DFT results

| Crystal | Symmetry | Method | Remark | E_form [eV per atom] |
|---|---|---|---|---|
| rhombohedral Cs2Rb2Au7Sn2 | R3m | PBEsol | - | -0.31 |
| monoclinic ScSi2NbTe8 | Cm | LDA | doubtful: it includes the strain energy of another functional's geometry | -0.36 |
| monoclinic Os3RuP8 | C2/m | PBEsol | - | -0.63 |
| monoclinic ZrGe3O8 | P2/m | PBEsol | - | -2.16 |